First-principles data

## Hf3TiPt2N in Immm
r²SCAN results
reflectance (450 nm): 48 %
reflectance (550 nm): 50 %
reflectance (633 nm): 52 %
reflectance (650 nm): 53 %

## ZnPd3Ca2Ge4 in P-4m2
r²SCAN results
reflectance (450 nm): 38 %
reflectance (550 nm): 60 %
reflectance (633 nm): 68 %
reflectance (650 nm): 69 %